Simulation summary

Crystal, Space group, Theory, CBM effective mass [m0]
Li2FeTeO6, P1, r2SCAN+U, 3.80
RbNaBi2O4, "C2, monoclinic", r²SCAN, 0.66
RbInAl2Cl8, "R-3, rhombohedral", r2SCAN+rVV10, 0.76
TlCu2HfBr8, "P-1, triclinic", r2SCAN+rVV10, 4.00
RbK2Br3, Immm, r2SCAN+rVV10, 0.39
MgCoMn3O8, C2/m, r2SCAN+U, 2.10
Cs2CaThTe4, "P2/m, monoclinic", r2SCAN+rVV10, 0.67
CaMn2(P2O7)2, P1, r2SCAN+U, 11.00
AgAlMo2O8, C2/c, r²SCAN, 3.60
CaZrO3, "Cmcm, orthorhombic", r²SCAN, 0.83
LiTaO3, "P4/mbm, tetragonal", r²SCAN, 0.47
Li2HgSnF8, "Cmmm, orthorhombic", r²SCAN, 0.66